Simulation summary

alpha-quartz SiO2 (P3221), Ir on Si's site, charge -3, spin 1, about C1 symmetry, nucleus: O with 2 Si at 1.58 to 1.68 Å, 3.23 Å from the atom with the most spin by HSE06 (remark: the ground state is unsure) => ¹⁷O isotropic hyperfine coupling constant -8.03 MHz, axial component of the ¹⁷O hyperfine tensor, (A∥ − A_iso)/2 -1.17 MHz, ¹⁷O CQ -5.28 MHz, asymmetry parameter η 0.20, site spin magnetisation (Voronoi-cell integration) 0.020 electrons, local s-channel spin population (PAW-sphere projection) 0.002 electrons
baddeleyite-type HfO2, point defect B(i), charge +2, spin 1/2, about C1 symmetry, nucleus: O with 4 Hf at 2.11 to 2.26 Å, 3.01 Å from the atom with the most spin by DD-PBE0 on HSE06 geometries (remark: this charge is never the stable one) => ¹⁷O isotropic hyperfine coupling constant -15.7 MHz, axial component of the ¹⁷O hyperfine tensor, (A∥ − A_iso)/2 -6.71 MHz, ¹⁷O CQ 0.49 MHz, site spin magnetisation (Voronoi-cell integration) 0.054 electrons